DFT results

Compound & Method & Remark & log10 of the forward rate constant in s⁻¹ at 200 °C & log10 of the forward rate constant in s⁻¹ at 300 °C & log10 of the forward rate constant in s⁻¹ at 400 °C \\
\hline
loss of the CH3C(CH)C(CH2)CH3 ligand from adsorbed Ru(CH3C(CH)C(CH2)CH3)(CO)3, giving Ru(CO)3* + CH3C(CH)C(CH2)CH3*, on Ru(10-11) & harmonic transition-state theory on rev-vdW-DF2 & this method missed its lab check on barriers & 9.6 & 9.9 & 10.2 \\